Computed values

When the dissociation of adsorbed HCOOH into adsorbed COOH and H on CH2CHCH2-precovered Mo(110) (2.7 CH2CHCH2 per nm²) (simulation cell of 1.12 nm² in the surface plane) is calculated with rev-vdW-DF2 (remark: this method missed its lab check on clean surfaces' barriers; any barrier to entering the layer is left out), the transition-state energy relative to the gas-phase reactant is -1.13 eV.